DFT results

Compound & Space group & Theory & Average nearest-neighbor distance around In (CN = 6) [Å] \\
\hline
In2Si2O7 & C2/m & GGA-PBEsol & 2.175 \\